r2SCAN+rVV10 gives an isolated sheet of hexagonal BiTeCl in P63mc (3 layers) (remark: doubtful) an IP of 7.1 eV.

PBEsol+D3 predicts that ilmenite KSbO3 has a theoretical bandgap of 2.9 eV.